r²SCAN run on SrCa2Cd3O6 (C2/m) finished: maximum zone-centre vibrational frequency of the computational cell = 474.3 cm⁻¹, energy of mixing ΔE_mix (reference states: SrCa5O6 and SrCd5O6, both in space group C2/m) = -8.793 meV per atom